Relaxed structures from a DFT study of Ni(CH2CHCH2)2 adsorbed on Ni/Si-terminated NiSi(010) (axes b < a < c)

They can include metastable forms and reference structures, such as a clean host or a free molecule. Learned potentials proposed many of the starting structures, and made any amorphous part.

A slab (C6H10Ni41Si40), relaxed in rev-vdW-DF2 with the first 32 atoms held:
97
Lattice="11.2008 0 0 -5.6004 10.3126 0 0 0 22.5" pbc="T T F"
Ni 1.742 0.04 6
Ni 7.342 0.04 6
Si -0.473 0.931 6
Si 5.128 0.931 6
Ni 1.058 2.618 6
Ni 6.659 2.618 6
Si 3.273 3.509 6
Si 8.873 3.509 6
Ni 1.742 5.196 6
Ni 7.343 5.196 6
Si -0.473 6.087 6
Si 5.128 6.087 6
Ni 1.058 7.774 6
Ni 6.659 7.774 6
Si -2.328 8.666 6
Si 3.273 8.666 6
Si 2.328 1.647 7.682
Si 7.928 1.647 7.682
Ni -1.058 2.538 7.682
Ni 4.542 2.538 7.682
Si 0.473 4.225 7.682
Si 6.073 4.225 7.682
Ni -1.742 5.117 7.682
Ni 3.858 5.117 7.682
Si -3.273 6.803 7.682
Si 2.328 6.803 7.682
Ni -1.058 7.695 7.682
Ni 4.542 7.695 7.682
Si 0.473 9.382 7.682
Si 6.073 9.382 7.682
Ni -1.742 10.273 7.682
Ni 3.858 10.273 7.682
Si -0.362 6.112 9.25
Si 8.791 3.484 9.269
Ni 7.301 5.209 9.342
Ni 6.61 7.781 9.335
Si -2.379 8.727 9.299
Ni 7.357 0.036 9.375
Ni 1.725 0.07 9.396
Si -0.461 0.876 9.355
Si 5.113 0.96 9.364
Ni 1.085 2.624 9.372
Ni 6.633 2.628 9.354
Si 3.303 3.528 9.384
Ni 1.794 5.209 9.352
Si 5.08 6.078 9.399
Ni 1.118 7.804 9.404
Si 3.302 8.644 9.384
Ni -1.731 5.129 10.726
Ni -1.058 2.524 10.832
Ni -1.074 7.725 10.822
Si -3.21 6.845 10.914
Si 8.012 1.631 10.989
Si 0.415 4.286 10.965
Si 0.408 9.441 11.004
Ni 3.89 0.029 11.077
Si 2.334 1.695 11.093
Ni 4.518 2.562 11.095
Si 6.098 4.208 11.066
Ni 4.5 7.624 11.146
Si 6.023 9.3 11.053
Ni 3.857 10.187 11.113
Ni 3.915 5.077 11.161
Si 2.335 6.72 11.156
Ni 7.612 5.229 12.439
Ni 0.885 7.813 12.447
Ni 1.742 0.025 12.49
Ni 7.292 0.107 12.51
Ni 0.861 2.697 12.496
Ni 6.876 2.697 12.533
Ni 6.819 7.785 12.547
Si -0.397 0.88 12.622
Si 9.08 3.5 12.62
Si -0.676 6.067 12.559
Si -2.282 8.631 12.598
Ni 1.479 5.242 12.685
Si 5.472 6.025 12.716
Si 5.234 1.09 12.777
Si 3.01 3.471 12.783
Si 3.062 8.602 12.785
Ni 3.651 5.528 13.763
H 5.796 3.89 14.203
C 4.428 1.525 14.486
C 3.846 2.956 14.474
C 4.803 4.111 14.648
C 3.694 8.365 14.603
H 4.745 8.698 14.628
H 3.624 0.803 14.701
H 1.434 6.758 14.854
H 3.029 3.027 15.213
C 2.35 6.277 15.207
C 3.562 6.984 15.203
H 3.104 9.087 15.202
H 5.192 1.416 15.276
H 4.942 4.473 15.679
H 2.203 5.452 15.911
H 4.337 6.706 15.924

A slab (C6H10Ni41Si40), relaxed in rev-vdW-DF2 with the first 32 atoms held:
97
Lattice="11.2008 0 0 -5.6004 10.3126 0 0 0 22.5" pbc="T T F"
Ni 1.742 0.04 6
Ni 7.342 0.04 6
Si -0.473 0.931 6
Si 5.128 0.931 6
Ni 1.058 2.618 6
Ni 6.659 2.618 6
Si 3.273 3.509 6
Si 8.873 3.509 6
Ni 1.742 5.196 6
Ni 7.343 5.196 6
Si -0.473 6.087 6
Si 5.128 6.087 6
Ni 1.058 7.774 6
Ni 6.659 7.774 6
Si -2.328 8.666 6
Si 3.273 8.666 6
Si 2.328 1.647 7.682
Si 7.928 1.647 7.682
Ni -1.058 2.538 7.682
Ni 4.542 2.538 7.682
Si 0.473 4.225 7.682
Si 6.073 4.225 7.682
Ni -1.742 5.117 7.682
Ni 3.858 5.117 7.682
Si -3.273 6.803 7.682
Si 2.328 6.803 7.682
Ni -1.058 7.695 7.682
Ni 4.542 7.695 7.682
Si 0.473 9.382 7.682
Si 6.073 9.382 7.682
Ni -1.742 10.273 7.682
Ni 3.858 10.273 7.682
Si -0.45 0.961 9.341
Si 3.219 3.519 9.302
Ni 7.367 5.189 9.327
Si 5.188 6.08 9.278
Si 3.221 8.706 9.297
Ni 1.776 0.03 9.352
Ni 7.324 0.057 9.402
Si 5.138 0.901 9.365
Ni 1.053 2.642 9.37
Ni 6.675 2.635 9.411
Si 8.894 3.513 9.361
Ni 1.715 5.233 9.364
Si -0.475 6.113 9.35
Ni 1.035 7.795 9.35
Ni 6.699 7.785 9.367
Si -2.298 8.624 9.399
Ni 4.559 7.715 10.819
Ni 4.538 2.571 10.915
Ni 3.824 5.178 10.868
Si 2.399 1.602 11
Si 5.986 4.353 11.015
Ni -1.657 5.085 11.01
Si 6.074 9.379 11.002
Ni 3.897 10.296 10.983
Si 7.986 1.683 11.063
Ni -1.08 2.568 11.089
Si 0.501 4.227 11.077
Si -3.376 6.624 11.066
Si 2.325 6.918 11.06
Si 0.486 9.247 11.112
Ni -1.704 10.194 11.093
Ni -1.103 7.643 11.176
Ni 1.752 0.031 12.519
Ni 7.422 0.058 12.509
Si 5.309 0.98 12.462
Ni 1.135 2.61 12.509
Ni 6.606 2.752 12.451
Ni 1.9 5.258 12.542
Ni 6.644 7.795 12.548
Si -0.341 0.898 12.629
Si 3.253 3.462 12.59
Si 3.44 8.644 12.636
Si 8.674 3.679 12.707
Si -0.172 6.116 12.683
Si 4.765 6.281 12.711
Ni 6.798 5.254 12.887
Ni 1.247 7.895 12.899
Si -2.287 8.744 12.953
Ni -2.333 6.4 13.094
H -0.718 3.586 14.476
C -1.788 3.837 14.485
C -1.289 8.986 14.632
H 7.016 5.102 14.728
C 7.879 5.835 14.771
C -0.013 8.223 14.79
H 1.384 9.865 14.844
H -1.121 10.066 14.782
C -2.017 5.278 14.86
C 1.253 8.776 14.858
H -0.11 7.195 15.143
H 8.904 3.146 15.183
H 2.076 8.207 15.296
H -3.581 6.718 15.361
H -1.999 8.665 15.416
H -1.304 5.742 15.548

A slab (C6H10Ni41Si40), relaxed in rev-vdW-DF2 with the first 32 atoms held:
97
Lattice="11.2008 0 0 -5.6004 10.3126 0 0 0 22.5" pbc="T T F"
Ni 1.742 0.04 6
Ni 7.342 0.04 6
Si -0.473 0.931 6
Si 5.128 0.931 6
Ni 1.058 2.618 6
Ni 6.659 2.618 6
Si 3.273 3.509 6
Si 8.873 3.509 6
Ni 1.742 5.196 6
Ni 7.343 5.196 6
Si -0.473 6.087 6
Si 5.128 6.087 6
Ni 1.058 7.774 6
Ni 6.659 7.774 6
Si -2.328 8.666 6
Si 3.273 8.666 6
Si 2.328 1.647 7.682
Si 7.928 1.647 7.682
Ni -1.058 2.538 7.682
Ni 4.542 2.538 7.682
Si 0.473 4.225 7.682
Si 6.073 4.225 7.682
Ni -1.742 5.117 7.682
Ni 3.858 5.117 7.682
Si -3.273 6.803 7.682
Si 2.328 6.803 7.682
Ni -1.058 7.695 7.682
Ni 4.542 7.695 7.682
Si 0.473 9.382 7.682
Si 6.073 9.382 7.682
Ni -1.742 10.273 7.682
Ni 3.858 10.273 7.682
Ni 7.373 0.035 9.349
Si 5.146 0.964 9.33
Si 8.829 3.5 9.312
Si -0.405 6.087 9.294
Ni 6.617 7.777 9.348
Si -2.39 8.683 9.283
Ni 1.724 0.06 9.357
Si -0.477 0.919 9.368
Ni 1.069 2.638 9.385
Ni 6.646 2.636 9.354
Si 3.299 3.536 9.379
Ni 1.78 5.209 9.354
Ni 7.305 5.202 9.367
Si 5.076 6.087 9.417
Ni 1.104 7.784 9.387
Si 3.305 8.654 9.38
Ni -1.74 5.12 10.876
Si -3.208 6.836 10.949
Ni -1.067 7.715 10.855
Ni -1.736 10.283 10.934
Si 7.978 1.629 11.003
Si 2.37 1.659 11.025
Ni -1.071 2.548 10.957
Si 0.429 4.296 11.01
Si 0.431 9.406 10.967
Si 6.046 9.35 11.039
Ni 4.516 2.551 11.089
Si 6.083 4.195 11.072
Si 2.317 6.741 11.128
Ni 4.505 7.681 11.146
Ni 3.875 10.228 11.108
Ni 3.883 5.102 11.209
Ni 1.011 2.674 12.431
Ni 1.78 0.051 12.513
Ni 7.291 0.066 12.505
Ni 6.705 2.598 12.537
Ni 7.485 5.243 12.491
Ni 0.953 7.826 12.496
Ni 6.818 7.835 12.523
Si -0.362 0.946 12.619
Si 5.185 0.871 12.635
Si 8.841 3.446 12.645
Si -0.609 6.149 12.605
Ni 1.553 5.248 12.725
Si 5.383 6.096 12.655
Si -2.243 8.661 12.663
Si 3.142 3.468 12.777
Si 3.123 8.648 12.794
Ni 3.561 5.879 13.961
H 1.063 4.416 14.494
C 3.769 8.715 14.649
H 4.743 9.235 14.586
C 3.586 3.252 14.662
H 4.67 3.153 14.821
H 5.966 7.141 14.779
H 3.111 2.317 15.018
C 1.819 5.051 15.003
C 5.075 6.634 15.177
H 3.048 9.365 15.167
C 3.049 4.47 15.35
C 3.9 7.394 15.311
H 1.387 5.832 15.632
H 5.315 5.814 15.857
H 3.176 7.148 16.093
H 3.532 4.784 16.282

A slab (C6H10Ni41Si40), relaxed in rev-vdW-DF2 with the first 32 atoms held:
97
Lattice="11.2008 0 0 -5.6004 10.3126 0 0 0 22.5" pbc="T T F"
Ni 1.742 0.04 6
Ni 7.342 0.04 6
Si -0.473 0.931 6
Si 5.128 0.931 6
Ni 1.058 2.618 6
Ni 6.659 2.618 6
Si 3.273 3.509 6
Si 8.873 3.509 6
Ni 1.742 5.196 6
Ni 7.343 5.196 6
Si -0.473 6.087 6
Si 5.128 6.087 6
Ni 1.058 7.774 6
Ni 6.659 7.774 6
Si -2.328 8.666 6
Si 3.273 8.666 6
Si 2.328 1.647 7.682
Si 7.928 1.647 7.682
Ni -1.058 2.538 7.682
Ni 4.542 2.538 7.682
Si 0.473 4.225 7.682
Si 6.073 4.225 7.682
Ni -1.742 5.117 7.682
Ni 3.858 5.117 7.682
Si -3.273 6.803 7.682
Si 2.328 6.803 7.682
Ni -1.058 7.695 7.682
Ni 4.542 7.695 7.682
Si 0.473 9.382 7.682
Si 6.073 9.382 7.682
Ni -1.742 10.273 7.682
Ni 3.858 10.273 7.682
Ni 1.77 0.035 9.343
Si -0.481 0.981 9.349
Si 3.213 3.5 9.292
Si 5.208 6.105 9.28
Ni 1.009 7.77 9.344
Si 3.21 8.694 9.29
Ni 7.328 0.066 9.369
Si 5.143 0.896 9.357
Ni 1.037 2.639 9.364
Ni 6.681 2.635 9.375
Si 8.912 3.537 9.399
Ni 1.698 5.203 9.364
Ni 7.389 5.208 9.363
Si -0.533 6.067 9.421
Ni 6.708 7.793 9.381
Si -2.293 8.649 9.374
Ni 3.871 5.128 10.815
Ni 4.543 2.534 10.886
Si 2.38 6.845 10.947
Ni 4.512 7.723 10.865
Si 6.012 9.42 10.945
Si 2.413 1.626 10.972
Si 6.031 4.282 10.991
Ni 3.846 10.309 10.975
Si 7.93 1.687 11.078
Ni -1.108 2.563 11.135
Si 0.475 4.214 11.093
Si -3.252 6.76 11.112
Ni -1.077 7.651 11.126
Si 0.465 9.325 11.054
Ni -1.711 10.205 11.096
Ni -1.703 5.094 11.252
Ni 6.529 7.837 12.432
Ni 1.72 0.069 12.466
Ni 7.352 0.053 12.54
Ni 1.164 2.604 12.504
Ni 6.515 2.69 12.491
Ni 1.954 5.233 12.463
Si -0.361 0.895 12.61
Si 5.195 0.914 12.643
Si 3.326 3.439 12.611
Si 5.005 6.093 12.571
Ni 1.221 7.812 12.576
Ni 7.165 5.267 12.658
Si -0.168 6.073 12.734
Si 3.337 8.672 12.663
Si -2.484 8.629 12.757
Si 8.63 3.472 12.863
Ni -1.942 5.553 13.978
H 0.371 4.059 14.341
H 9.82 2.076 14.634
H 6.957 7.002 14.647
C -1.909 8.474 14.596
H -0.836 8.723 14.642
C 9.107 2.924 14.707
C -0.292 4.662 14.976
H -2.458 9.281 15.122
H 8.176 2.581 15.178
C -3.418 6.506 15.165
C -2.185 7.154 15.264
C -1.519 4.111 15.377
H 0.226 5.375 15.62
H 7.476 5.759 15.9
H -1.511 6.889 16.088
H -1.983 4.458 16.307
